DFT results

## Zr5Sb3P (No. 193)
DFT (PBEsol) results
average volume per atom: 20.3 A^3/atom

## La2Lu4O9 (No. 12)
r2SCAN meta-GGA results
net spin moment: 0.00 μB per atom

## Eu3Bi2Te2S4 (No. 166)
r2SCAN+U, with Eu²⁺ and U = 5 eV results
lowest empty 4f level in r2SCAN+U: 9.7 eV
uppermost filled 4f level position calculated with r2SCAN + Hubbard U: -0.6 eV

## Cs2HgTe4 (No. 122)
r2SCAN+rVV10 results
formation energy: -0.66 eV atom⁻¹